Simulation summary

At the r2SCAN level, BaBi2Ta2O9 (space group Cmc21) shows a nearest neighbours (Ta–O) of 1.87 Å, a nearest neighbours (Bi–O) of 2.16 Å and a nearest neighbours (Ba–O) of 2.78 Å.